crystal	space group	case	theory	remark	result
monoclinic MgO7Si2Sn	C2	in the MgTiSi2O7 lattice	DFT (r2SCAN)	-	lowest photon energy hν with α ≥ 10 μm⁻¹ 6.137 eV; reflectivity at 589 nm 6.971 %; real part of the complex refractive index at 589 nm 1.718; extinction coefficient k at 589 nm 0.000; real part of the complex refractive index at 193 nm 2.045; extinction coefficient k at 193 nm 0.277
tetragonal GeLi10P2S12	P42mc	-	DFT (r2SCAN)	-	conduction-band effective mass 0.47 mₑ
orthorhombic KLi2Na2Rb3Te4	Fmm2	-	hybrid DFT (HSE06)	-	mean atomic volume 34.7 Å³ per atom
RhSb3Se3S5	Cm	-	hybrid DFT (HSE06)	-	calculated bandgap 0.00 eV
VCoGe	F-43m	-	DFT (PBEsol)	-	mean atomic volume 13.5 Å³ per atom
orthorhombic B4Mg	Pnma	+1.2% equibiaxial strain in (100)	DFT (PBEsol)	-	reciprocal of the direction-averaged inverse hole effective mass 0.316 mₑ; strain energy 2.667 meV atom⁻¹; ⟨σ∥⟩ (tension positive) 4.054 GPa
cubic Cu4IrTa	F-43m	-	PET-OMAD-S (machine-learned potential)	-	mean atomic volume 12.4 Å³ per atom
orthorhombic CoLiN	Pmn21	+4.5% equibiaxial strain in (010)	mBEEF	-	reflectivity at 589 nm 54.48 %; real part of the complex refractive index at 589 nm 3.263; extinction coefficient k at 589 nm 3.240; real part of the complex refractive index at 193 nm 1.690; extinction coefficient k at 193 nm 1.500
orthorhombic LuSe5	Cmcm	under 1.5 GPa	rev-vdW-DF2	-	mean atomic volume 25.3 Å³ per atom
triclinic C8H7ClO2Ru	P-1	-	DD-RSH-CAM+SOC	-	calculated lowest direct bandgap 6.195 eV
KLaIn2Cl6	R3	-	hybrid DFT (HSE06)	-	formation energy from the elements -1.79 eV/atom
rhombohedral O2RbY	R-3m	sheared by +1.12% between the [11-20] and [1-100] axes	DFT (PBEsol)	doubtful	reciprocal of the direction-averaged inverse hole effective mass 1.027 mₑ